| compound | symmetry | functional | calculated largest spacing between adjacent energy levels near the Fermi level [eV] | calculated E_gap (HOMO-LUMO) [eV] |
|---|---|---|---|---|
| rhombohedral CaBi2SnO6 | R3 | r²SCAN50 | 7.138 | 7.138 |